* NdAg3Te3 (space group R-3): HSE06 hybrid DFT optical birefringence at a wavelength of 193 nm based on the HSE06 electronic structure 0.072, 193 nm refractive index calculated with the HSE06 hybrid functional 1.60
* Hg3BeSe4 (space group I-42m): HSE06 hybrid DFT optical birefringence at a wavelength of 193 nm based on the HSE06 electronic structure 0.056, 193 nm refractive index calculated with the HSE06 hybrid functional 2.20